LuSeO3Cl (Pnma), (010) surface, 3.4 Å film by HSE06 → γ_surf 0.45 J m⁻²
SrNiF4, (010) film, about 7 Å thick (on the ordered crystal's own axes) by BEEF-vdW (remark: not the ground state) → largest local magnetic moment (spin contribution) 1.698 Bohr magnetons
Hf₃ZrSe₇Te (P3m1, trigonal), chlorine dopant on a selenium site (site 5 of 7), 1/21 substitution by rev-vdW-DF2 → DOS near EF (about ±0.4 eV) 0.267 states/eV per atom
Cs₂SiH₆ (Fm3̄m, cubic), (110) slab, 11.8 Å slab by SCAN → conduction band minimum below the vacuum level 1.69 eV
Au₃In, (001)-oriented slab, thickness ~10 Å, Sn replacing the outermost In atoms by LDA+SOC → electron work function 4.95 eV
wurtzite-stannite Cu₂CdSiS₄, titanium dopant on a cadmium site, 1/4 substitution by HSE06 → lattice parameter a 7.649 angstrom, b 6.497 angstrom, unit-cell edge length c 6.249 angstrom, avg. dopant–NN distance (4 neighbors) 2.506 angstrom, relative variation of the volume per atom -0.418 %
Sc₄BiAs₂ (P2₁/m, monoclinic), neutral scandium vacancy (3-fold site), 28-atom supercell, referenced to the pure elements by r2SCAN+D3(BJ) → formation energy 2.53 eV
TaAl₂ (Pnma, orthorhombic), titanium dopant on a tantalum site, 1/8 substitution by r2SCAN → substitution energy -0.52 eV